Computed values

Rb2ZrBrCl5 in I4mm by GGA-PBEsol (remark: doubtful) => conduction-band effective mass 1.61 m0
NiAu6Cu5 in Immm, (001) surface, 11.9 Å film by r²SCAN => E_vac − EF 4.9 eV
PdAu2Al6 intermetallic in C2/m, #12, neutral Au vacancy (VAu), 45-atom supercell, elemental reference states by PET-OMat-S (machine-learned potential) => energy of formation 2.5 eV
MoNi5 intermetallic in P-62m, #189, (10-10) facet, 15.1 Å thick film by r²SCAN => surface energy σ 2.7 J/m²
In4Ga3AlSe8 in P-42m, Zn substituting for In, 1 in 8 by r²SCAN => mean distance between the dopant and its 6 nearest neighbours 2.939 Å, lattice volume change on a per-atom basis 2.503 %
Bi2Sb2Ga2Te9 in C2/m, sheet, 1 layer by r2SCAN+rVV10 => formation enthalpy -0.1 eV per atom
LaAg3Al in I4mm, Sn substituting for Al, 1 in 5 by HSE => near-Fermi-level density of states (DOS, window half-width ≈ 0.4 eV) 0.487 states/eV per atom
calcium gallium oxide CaGa4O7 in C2/c, #15, P atom occupying a Ga lattice site (PGa) (site 2 of 2), 1 out of 8 by HSE => calculated largest gap near EF 3.177 eV, calculated HOMO-LUMO gap 3.177 eV
VRh3 intermetallic in P63/mmc, #194, (0001) facet, 10.7 Å thick film by HSE12 => near-Fermi-level density of states (DOS, window half-width ≈ 0.2 eV) 0.670 states/eV per atom
Sr6TiO8 in Fm-3m by SevenNet-l3i5+D3(BJ) (machine-learned potential) => longitudinal sound speed in the polycrystalline material 6.065 km s⁻¹, polycrystalline shear wave velocity 3.527 km s⁻¹, Debye temperature from elastic constants 454.4 K
MoSe3SnTe in Pm, #6 by HSE => near-Fermi-level density of states (DOS, window half-width ≈ 0.2 eV) 0.280 states/eV per atom
Pt3Pd5 intermetallic in R-3m, #166, Ni atom occupying a Pd lattice site (NiPd) (site 3 of 3), 1 out of 20 by MS0 (remark: doubtful: it includes the strain energy of another functional's geometry) => ΔE_sub -0.6 eV
gallium aluminum nitride GaAl2N3 in I-4m2, #119, (100) facet, 4.7 Å thick film by HSE => ⟨dNN⟩ 1.830 Å, height difference between the highest and lowest nuclei in the film 3.200 Å, minimum interatomic distance 1.782 Å
FeCo3PtNi3 intermetallic in R-3m, #166, Al atom occupying a Fe lattice site (AlFe), 1 out of 4 by r²SCAN => ΔE_sub -0.8 eV
barium silicide Ba2Si in Pnma, #62, (010) facet, 13.2 Å thick film by HSEsol => electron affinity (EA) 2.0 eV
Mo5CuAl2 in P-4m2, neutral Cu-on-Al antisite, 32-atom cell by HSEsol => near-Fermi-level density of states (DOS, window half-width ≈ 0.4 eV) 0.432 states/eV per atom
Co2Ge2Ni2Pd2Si in Pm, #6 by r²SCAN => formation enthalpy -0.3 eV per atom
Pt5Cu2Ga intermetallic in Pbam, #55, Ag atom occupying a Cu lattice site (AgCu), 1 out of 8 by r²SCAN => near-Fermi-level density of states (DOS, window half-width ≈ 0.4 eV) 0.572 states/eV per atom
YCuZn intermetallic in P-62m, #189, (10-10) facet, 12.2 Å thick film by vdW-DF2 (remark: doubtful: it includes the strain energy of another functional's geometry) => surface energy σ 1.1 J/m²
TaTi2Sn2Se10 in C2/m, sheet, 1 layer by rVV10 => energy of cleavage 0.4 J/m²
luzonite AsCu3S4, In atom occupying an As lattice site (InAs), 1 out of 4 by GGA-PBEsol => near-Fermi-level density of states (DOS, window half-width ≈ 0.4 eV) 0.391 states/eV per atom
titanium rhodium nickel antimonide Ti2RhNiSb2 in R3m, #160, (11-20) facet, 4.2 Å thick film by LDA => E_vac − EF 4.1 eV
TaCo2Al in Fm-3m by GGA-PBEsol => calculated band gap 0.0 eV
Ca4RhAg3 intermetallic in R-3m, #166, neutral Ca vacancy (VCa) (next to 5 Ag, 6 Ca and 3 Rh), 32-atom supercell, elemental reference states by GGA-PBEsol (remark: doubtful) => energy of formation 1.4 eV
La4Sc, (110) film, about 8 Å thick ({100} on the underlying cubic axes), with Y for the outermost La by HSE => E_vac − EF 2.8 eV
Mg6IrPd2 in P-3m1, neutral Pd vacancy, 36-atom cell, from the pure elements by r²SCAN => energy of formation 2.1 eV
silver iron iodide AgFeI4 in I-4, #82 by LDA (remark: not the ground state; doubtful: the moment doesn't fit the electron count, so bands are partly filled on this k-mesh) => calculated HOMO-LUMO gap 0.000 eV
lanthanum rhodium selenide La3RhSe2 in I4/mmm, #139 by HSEsol => near-Fermi-level density of states (DOS, window half-width ≈ 0.2 eV) 0.550 states/eV per atom
AsRuSe (001) surface in P21/c, #14, 5.7 Å thick film by LDA => E_vac − EF 5.2 eV
BaAlBO3F2 in P63/m, neutral Al vacancy, 48-atom cell by LDA => net spin magnetic moment per cell 3 μ_B, largest local magnetic moment (spin contribution) 0.676 μ_B
ScAu5 intermetallic, thin (010)-oriented layer, roughly 8 Å in thickness, outermost Au sites occupied by Pt by HSE => calculated band gap 0.0 eV
Nb4Cu3 intermetallic in Cmmm, #65 by r²SCAN => near-Fermi-level density of states (DOS, window half-width ≈ 0.4 eV) 0.850 states/eV per atom